Se vacancy with added 2 H near the interface of amorphous HfO2 on monolayer WSe2, 1.6 Å from interface 1 in monolayer WSe2 by HSE06+D3(BJ) (remark: one site in one model) → total spin magnetic moment (q = 0) 0.00 μB
V_O–2H complex near the interface of a-Al2O3 on a-InGaZnO4, 6.6 angstroms inside the InGaZnO4 (amorphous) from interface 2 by HSE (remark: one site in one model; the passivant doesn't stay bonded at the defect) → total spin magnetic moment (q = +4) 0.00 μB
O vacancy with 2 N replacing 2 neighboring O near the a-SiO2/a-InGaZnO4 interface (model 2), 6.6 angstroms inside the InGaZnO4 (amorphous) from interface 1 by HSE (remark: one site in one model; the defect moves or rebonds away from this site) → total spin magnetic moment (q = +2) 0.00 μB
hydrogen interstitial near the interface between monoclinic HfO2(001) and amorphous SiO2, site in a-SiO2 at 6.3 Å from interface no. 1, bound to 1 O in the +1 state and to 1 Si in the -1 state by HSE (remark: one site in one model) → total spin magnetic moment (q = +1) 0.00 μB, shortest bond length of the H atom, to O, charge state +1 0.973 Å, IAO-based partial atomic charge on H at total charge +1 0.46 e
Y on Se's site in free-standing monolayer 1T-PtSe2 by HSE (remark: the same atoms are lower as another defect; such sites, shapes and spins missed their lab check) → net magnetic moment from spin at q = +1 0.0 μB, d(Y–Pt) to the nearest neighbour at q = +1 2.66 Å, net Bader charge of Y in the +1 charge state 1.93 e, net magnetic moment from spin at q = 0 1 μB, d(Y–Pt) to the nearest neighbour at q = 0 2.62 Å, net Bader charge of Y in the 0 charge state 1.82 e
near-interfacial C_i defect in the SiO2-on-4H-SiC(11-20) structure, in amorphous SiO2, 0.9 Å from interface 1, coordinated by 1 C and 2 Si in charge state +2 and by 1 C and 2 Si in charge state -2 by HSE (remark: one site in one model; the defect moves or rebonds away from this site) → total spin magnetic moment (q = -2) 0.00 μB, minimum bond length at the C atom (C–C bond), charge state -2 1.587 Å, IAO-based partial atomic charge on C at total charge -2 -0.96 e
H interstitial near the interface between HfO2/SiO2 and Si0.75Ge0.25(001) strained to Si, defect 6.6 Å deep in Si0.75Ge0.25 from interface 4, bottom (001) face adjoining SiO2, attached to 2 Si when its charge is +1 and 1 Si when it is -1 by HSE (remark: one site in one model) → total spin magnetic moment (q = -1) 0.00 μB, shortest bond length of the H atom, to Si, charge state -1 1.65 Å, IAO-based partial atomic charge on H at total charge -1 -0.23 e
an O dangling bond (backed by two Al) near the interface of amorphous Al2O3 on monolayer WSe2, 1.3 Å into the amorphous Al2O3 from interface 1 by HSE06+D3(BJ) (remark: one site in one model) → total spin magnetic moment (q = -1) 0.00 μB, shortest bond length of the O atom, to Al, charge state -1 1.709 Å, IAO-based partial atomic charge on O at total charge -1 -0.96 e
an O vacancy with added H near the interface of amorphous Al2O3 on amorphous SiO2, 0.6 Å into the amorphous Al2O3 from interface 1 by HSE (remark: one site in one model) → total spin magnetic moment (q = +1) 0.00 μB, shortest bond length of the H atom, to Si, charge state +1 1.469 Å, IAO-based partial atomic charge on H at total charge +1 -0.17 e
defect complex of an oxygen vacancy and an added nitrogen atom near the a-HfO2/a-InGa3Zn2O8 heterointerface, 0.2 angstroms inside the HfO2 (amorphous) from interface 1 by HSE (remark: one site in one model; the passivant doesn't stay bonded at the defect) → total spin magnetic moment (q = +4) 1 μB, shortest bond length of the N atom, to O, charge state +4 1.138 Å, IAO-based partial atomic charge on N at total charge +4 0.19 e, largest atomic Hirshfeld spin population, on N, charge state +4 0.55 μB
regular O atom (as a self-trapping site) near the interface of amorphous HfO2 on amorphous In3GaZn2O8, within a-HfO2, 5.3 Å beyond interface 2, first shell of 2 Hf by HSE (remark: one site in one model) → total spin magnetic moment (q = 0) 0.00 μB
Bi adsorbed on free-standing single-layer InSe by HSE (remark: such sites, shapes and spins missed their lab check) → net magnetic moment from spin at q = +2 1 μB, d(Bi–Se) to the nearest neighbour at q = +2 2.71 Å, perpendicular height of the Bi atom above the sheet's outermost atomic plane for q = +2 1.82 Å, net Bader charge of Bi in the +2 charge state 0.90 e, net magnetic moment from spin at q = +1 2 μB, d(Bi–Se) to the nearest neighbour at q = +1 2.69 Å
Sn adsorbed on free-standing single-layer GaS by HSE (remark: such sites, shapes and spins missed their lab check) → net magnetic moment from spin at q = -1 1 μB, d(Sn–S) to the nearest neighbour at q = -1 2.59 Å, perpendicular height of the Sn atom above the sheet's outermost atomic plane for q = -1 2.11 Å, net Bader charge of Sn in the -1 charge state 0.57 e
F on S's site beside a vacancy of S across the layer in free-standing monolayer 2H-MoS2 by HSE (remark: such sites, shapes and spins missed their lab check) → net magnetic moment from spin at q = -1 2 μB, d(F–Mo) to the nearest neighbour at q = -1 2.16 Å, net Bader charge of F in the -1 charge state -0.73 e
B adatom on free-standing monolayer 2H-WSe2 by HSE (remark: the same atoms are lower as another defect; such sites, shapes and spins missed their lab check) → net magnetic moment from spin at q = +1 0.0 μB, d(B–Se) to the nearest neighbour at q = +1 1.99 Å, perpendicular height of the B atom above the sheet's outermost atomic plane for q = +1 0.36 Å, net Bader charge of B in the +1 charge state 0.48 e, net magnetic moment from spin at q = 0 1 μB, d(B–Se) to the nearest neighbour at q = 0 1.97 Å
Co_S point defect in suspended monolayer 2H-WS2 by HSE (remark: such sites, shapes and spins missed their lab check) → net magnetic moment from spin at q = +1 2 μB, d(Co–W) to the nearest neighbour at q = +1 2.65 Å, net Bader charge of Co in the +1 charge state 0.34 e, d(Co–W) to the nearest neighbour at q = 0 2.55 Å, net Bader charge of Co in the 0 charge state 0.26 e, d(Co–W) to the nearest neighbour at q = -1 2.51 Å
SiO2/Si(110) interface, Si dangling bond (backed by three Si, a centre of the Pb family) near the interface, 0.8 Å from interface 2 on the Si side by HSE (remark: one site in one model) → total spin magnetic moment (q = -1) 0.00 μB, minimum bond length at the Si atom (Si–Si bond), charge state -1 2.339 Å, IAO-based partial atomic charge on Si at total charge -1 -0.33 e
a vacancy of Se in free-standing monolayer 2H-MoSe2 by HSE (remark: such sites, shapes and spins missed their lab check) → net magnetic moment from spin at q = +1 1 μB, net magnetic moment from spin at q = 0 0.0 μB
interstitial H near the interface of GeO2 on Ge(001), 2.4 Å into the amorphous GeO2 from interface 1, bonded to 1 O at charge +1, bonded to 1 O at charge -1 by HSE (remark: one site in one model; the H stays a proton, with its electrons on the stack's own atoms) → total spin magnetic moment (q = -1) 0.00 μB, shortest bond length of the H atom, to O, charge state -1 0.963 Å, IAO-based partial atomic charge on H at total charge -1 0.41 e
defect complex of an oxygen vacancy and an added nitrogen atom near the a-Al2O3/a-InGaZn4O7 heterointerface, 2.2 angstroms inside the InGaZn4O7 (amorphous) from interface 1 by HSE (remark: one site in one model) → total spin magnetic moment (q = +3) 2 μB, shortest bond length of the N atom, to O, charge state +3 1.222 Å, IAO-based partial atomic charge on N at total charge +3 -0.42 e, largest atomic Hirshfeld spin population, on N, charge state +3 0.92 μB
oxygen vacancy near the a-Al2O3/a-InGa3Zn2O8 interface, 1.2 Å from interface 1 in a-Al2O3, coordinated by 2 Al and 1 Ga by HSE (remark: one site in one model) → total spin magnetic moment (q = 0) 0.00 μB, closest Al···Ga approach across the vacancy at charge state 0 2.36 Å
C on B's site beside C on N's site in free-standing monolayer h-BN by HSE (remark: such sites, shapes and spins missed their lab check) → net magnetic moment from spin at q = +1 1 μB, net magnetic moment from spin at q = 0 0.0 μB, net magnetic moment from spin at q = -1 1 μB
interstitial H near the pseudomorphic Al0.25Ga0.75N/GaN(0001) interface, Al0.25Ga0.75N/GaN(000-1) (N face) interface 2, 2.5 Å into the GaN, 1 N bonded at q = +1, 3 Ga bonded at q = -1 by HSE (remark: one site in one model) → total spin magnetic moment (q = +1) 0.00 μB, shortest bond length of the H atom, to N, charge state +1 1.005 Å, IAO-based partial atomic charge on H at total charge +1 0.24 e
onefold-coordinated O atom bonded to a single Hf near the interface of amorphous HfO2 on monolayer WS2, 2.0 angstroms inside the HfO2 (amorphous) from interface 1 by HSE06+D3(BJ) (remark: one site in one model) → total spin magnetic moment (q = +1) 0.00 μB, minimum bond length at the O atom (O–O bond), charge state +1 1.44 Å, IAO-based partial atomic charge on O at total charge +1 -0.44 e
OH on an outer site of N in free-standing monolayer MoSi2N4 by HSE (remark: such sites, shapes and spins missed their lab check) → net magnetic moment from spin at q = +1 1 μB, net magnetic moment from spin at q = 0 0.0 μB
V_O complex with 2 N replacing 2 neighboring O, near the a-HfO2/a-In2O3 interface, 0.0 angstroms inside the HfO2 (amorphous) from interface 1 by HSE (remark: one site in one model; the defect moves or rebonds away from this site) → total spin magnetic moment (q = +3) 1 μB, largest atomic Hirshfeld spin population, on N, charge state +3 0.45 μB
oxygen vacancy close to the interface between amorphous Al2O3 and (-201) β-Ga2O3, within a-Al2O3, 1.0 Å beyond interface 2, first shell of 3 Al by HSE (remark: one site in one model) → total spin magnetic moment (q = +1) 1 μB, minimum Al–Al distance across the vacancy (q = +1) 2.94 Å, largest atomic Hirshfeld spin population, on Al, charge state +1 0.21 μB
V_O near the orthorhombic Hf0.5Zr0.5O2(100)/amorphous SiO2 interface, depth 5.7 Å into o-Hf0.5Zr0.5O2 measured from interface 2, 2 Hf + 1 Zr coordination by HSE (remark: one site in one model) → total spin magnetic moment (q = +1) 1 μB, closest Hf···Zr approach across the vacancy at charge state +1 3.60 Å, largest atomic Hirshfeld spin population, on Hf, charge state +1 0.25 μB
a-SiOₓ, x = 1.5, with a single Cu interstitial, defect charge -1, energetically preferred site of each cell, arithmetic mean over cells by r²SCAN (remark: the glass is a bond-switching model) → total magnetisation 0 μB
Janus 2H MoSSe monolayer (no substrate) with substitutional Cl_Se by HSE (remark: such sites, shapes and spins missed their lab check) → net magnetic moment from spin at q = -1 2 μB, d(Cl–Mo) to the nearest neighbour at q = -1 2.51 Å, net Bader charge of Cl in the -1 charge state -0.62 e
a Si dangling bond (backed by two N and one O) with As in place of the Si near the interface of SiO2 on Si3N4, 0.7 Å into the amorphous Si3N4 from interface 2 by HSE (remark: one site in one model) → total spin magnetic moment (q = -1) 1 μB, shortest bond length of the As atom, to N, charge state -1 1.789 Å, IAO-based partial atomic charge on As at total charge -1 0.74 e, largest atomic Hirshfeld spin population, on As, charge state -1 0.63 μB
V_O + N near the interface of a-Al2O3 on bixbyite In2O3(001), 2.4 Å from interface 1, on the bixbyite In2O3 side by HSE (remark: one site in one model) → total spin magnetic moment (q = +3) 2 μB, shortest bond length of the N atom, to O, charge state +3 1.24 Å, IAO-based partial atomic charge on N at total charge +3 -0.11 e, largest atomic Hirshfeld spin population, on N, charge state +3 1.07 μB